Computed values

At the PBE0 level, ScTaO4 in Pc, #7 (at 12 GPa) shows a calculated minimum vertical band gap of 5.929 eV.

According to PBEsol, KYZr2O6 in P4/mmm, #123 (on the lattice of KLaZr2O6) has a calculated minimum vertical band gap of 2.968 eV.

According to MS2, Sc2AlGaN4 in P4/mmm has a calculated minimum vertical band gap of 0.848 eV.

At the PBEsol level, SnSi2O6 in C2, #5 (-1.5% biaxial strain in the (001) plane) shows a calculated minimum vertical band gap of 3.538 eV.